Computed values

Task: estimate the r²SCAN+rVV10 result for Cs4Ru2OCl10 (Pbca).
Answer: VB1–VB2 splitting 0.00 eV

Task: estimate the DFT-r2SCAN result for Sc₄P₃S (Pm3̄m).
Answer: average Bader charge of Sc 1.70 e, average Bader charge of P -1.78 e and average Bader charge of S -1.48 e